Simulation summary

Crystal  System  Method  Result
ZnF2 adsorbate on Pt(111)  -  rev-vdW-DF2  zero-point energy change on adsorption 0 eV; net Bader charge on the adsorbate -0.20 e; work function change on adsorption (one adsorbate per 1.29 nm²) 0.79 eV; highest harmonic wavenumber of the adsorbate 605 cm-1
Al(Me-amd)I2 adsorbed on Al/Cu-terminated η2-CuAl(001) (axes b < c < a)  Me-amd: N,N'-dimethylacetamidinate  rev-vdW-DF2  zero-point energy change on adsorption 0.01 eV; net Bader charge on the adsorbate -1.72 e; work function change on adsorption (one adsorbate per 1.23 nm²) -0.10 eV; highest harmonic wavenumber of the adsorbate 3015 cm-1
RuO2/RuAl(110) with mixed Al/Ru termination  -  rev-vdW-DF2  zero-point energy change on adsorption 0.05 eV; net Bader charge on the adsorbate -2.47 e; work function change on adsorption (one adsorbate per 1.01 nm²) 0.01 eV; highest harmonic wavenumber of the adsorbate 489 cm-1
NH3 adsorbed on Al/Cu-terminated θ-CuAl2 (101) slab  -  rev-vdW-DF2  zero-point energy change on adsorption 0.09 eV; net Bader charge on the adsorbate -0.08 e; work function change on adsorption (one adsorbate per 1.41 nm²) -0.62 eV; highest harmonic wavenumber of the adsorbate 3406 cm-1